Simulation summary

| crystal | symmetry | method | remark | highest zone-center phonon frequency [cm-1] |
|---|---|---|---|---|
| SmAlO3 | Pnma | HSE06 hybrid DFT | without LO-TO splitting | 759 |